Relaxed structures from a DFT study of the reaction SiH2Cl* → SiH2* + Cl* (decomposition of an adsorbed fragment; the group's Cl moves to a surface Si atom that is three or more bonds from its site, and its Si atom bonds to a surface Si atom that is two bonds from its site) at the two atoms of one dimer (Si-SiH2Cl and Si-Cl) on otherwise clean Si(001)-2×1, strained by −1.5% in its plane

They can include metastable forms and reference structures, such as a clean host or a free molecule. Learned potentials proposed many of the starting structures, and made any amorphous part.

A slab (Cl2H34Si113), relaxed in r2SCAN+rVV10 with the first 64 atoms held:
149
Lattice="15.1441 0 0 0 15.1441 0 0 0 25" pbc="T T F"
H 1.893 0.771 6
H 5.679 0.771 6
H 9.465 0.771 6
H 13.251 0.771 6
H 1.893 3.015 6
H 5.679 3.015 6
H 9.465 3.015 6
H 13.251 3.015 6
H 1.893 4.557 6
H 5.679 4.557 6
H 9.465 4.557 6
H 13.251 4.557 6
H 1.893 6.801 6
H 5.679 6.801 6
H 9.465 6.801 6
H 13.251 6.801 6
H 1.893 8.343 6
H 5.679 8.343 6
H 9.465 8.343 6
H 13.251 8.343 6
H 1.893 10.587 6
H 5.679 10.587 6
H 9.465 10.587 6
H 13.251 10.587 6
H 1.893 12.129 6
H 5.679 12.129 6
H 9.465 12.129 6
H 13.251 12.129 6
H 1.893 14.373 6
H 5.679 14.373 6
H 9.465 14.373 6
H 13.251 14.373 6
Si 1.893 1.893 6.98
Si 5.679 1.893 6.98
Si 9.465 1.893 6.98
Si 13.251 1.893 6.98
Si 1.893 5.679 6.98
Si 5.679 5.679 6.98
Si 9.465 5.679 6.98
Si 13.251 5.679 6.98
Si 1.893 9.465 6.98
Si 5.679 9.465 6.98
Si 9.465 9.465 6.98
Si 13.251 9.465 6.98
Si 1.893 13.251 6.98
Si 5.679 13.251 6.98
Si 9.465 13.251 6.98
Si 13.251 13.251 6.98
Si 0 1.893 8.354
Si 3.786 1.893 8.354
Si 7.572 1.893 8.354
Si 11.358 1.893 8.354
Si 0 5.679 8.354
Si 3.786 5.679 8.354
Si 7.572 5.679 8.354
Si 11.358 5.679 8.354
Si 0 9.465 8.354
Si 3.786 9.465 8.354
Si 7.572 9.465 8.354
Si 11.358 9.465 8.354
Si 0 13.251 8.354
Si 3.786 13.251 8.354
Si 7.572 13.251 8.354
Si 11.358 13.251 8.354
Si 15.087 -0.001 9.724
Si 3.831 3.79 9.732
Si 7.533 3.789 9.729
Si 11.367 3.791 9.748
Si 15.106 3.784 9.733
Si 3.821 7.564 9.72
Si 7.524 7.568 9.72
Si 11.411 7.56 9.698
Si 15.114 7.57 9.711
Si 3.825 11.364 9.714
Si 7.542 11.361 9.713
Si 11.419 11.374 9.712
Si 15.126 11.362 9.731
Si 3.82 15.142 9.74
Si 7.533 15.142 9.743
Si 11.373 15.136 9.743
Si 1.87 0 11.004
Si 1.898 3.79 11.015
Si 9.483 7.536 10.954
Si 1.888 7.572 11
Si 1.914 11.351 11.021
Si 9.486 11.396 10.969
Si 9.433 3.813 11.059
Si 9.449 15.12 11.061
Si 5.69 3.795 11.201
Si 13.241 3.772 11.194
Si 5.666 7.548 11.189
Si 13.26 7.568 11.155
Si 5.681 11.37 11.157
Si 13.269 11.385 11.186
Si 5.68 15.141 11.22
Si 13.235 15.142 11.197
Si 9.573 9.46 12.189
Si 1.914 5.691 12.349
Si 1.886 1.89 12.355
Si 9.448 1.896 12.378
Si 9.386 5.729 12.407
Si 1.959 9.448 12.358
Si 9.451 13.21 12.424
Si 1.888 13.253 12.357
Si 5.661 9.474 12.537
Si 13.282 9.466 12.548
Si 5.677 1.902 12.626
Si 13.241 1.886 12.629
Si 13.233 5.683 12.579
Si 5.678 13.23 12.628
Si 13.237 13.261 12.639
Si 5.687 5.673 12.651
Si 7.752 9.46 13.56
Si 0.072 5.715 13.849
Si 0.104 9.439 13.835
Si 11.294 9.477 13.774
Si 0.091 1.767 13.903
Si 11.25 1.785 13.916
Si 3.684 2.005 13.895
Si 7.655 2.006 13.925
Si 3.675 5.591 13.878
Si 11.248 5.732 13.86
Si 3.723 9.534 13.897
Si 3.687 13.133 13.897
Si 11.242 13.313 13.927
Si 0.093 13.378 13.907
Si 7.645 5.688 14.008
Si 7.63 13.126 13.981
Si 1.021 3.751 14.637
Si 1.042 11.399 14.636
Si 2.806 15.141 14.639
Si 8.558 0.002 14.686
Si 10.32 3.769 14.662
Si 3.174 7.558 15.045
Si 10.604 7.646 15.049
Si 10.686 11.33 15.03
Si 0.78 7.578 15.054
Si 8.21 7.754 15.091
Si 8.313 11.135 15.102
Si 0.591 0.001 15.405
Si 3.225 3.798 15.377
Si 8.122 3.812 15.397
Si 3.249 11.339 15.38
Si 10.773 15.133 15.374
H 6.011 9.534 16.528
Si 7.496 9.469 16.617
Cl 3.883 7.493 16.999
Cl 11.426 7.686 16.962
H 7.9 9.459 18.05
